Computed values

When Au3In (space group P4/mmm) is calculated with DFT-PBEsol, the intrinsic resistivity at 300 K is 9.9 μΩ·cm.

When SrAu2AgAl2 (space group P-3m1) is calculated with DFT-PBEsol, the intrinsic resistivity at 300 K is 12.2 μΩ·cm.